Simulation summary

LiMgIn2 (#119) by r²SCAN → V/N 22 Å³ per atom
cesium zinc borate fluoride (#155) by r²SCAN → theoretical density 3.79 g/cm^3, formation energy with respect to competing phases 14 meV atom⁻¹, E_coh per atom 4.61 eV/atom
LiSr2Mg3 (#194) by PBE → theoretical density 2.25 g/cm^3, formation energy with respect to competing phases 0 meV atom⁻¹, E_coh per atom 1.63 eV/atom, D(EF) 0.77 per eV per atom
Rb2WN2F2 (Fmm2) by r²SCAN → magnetization M 0.0 μB per atom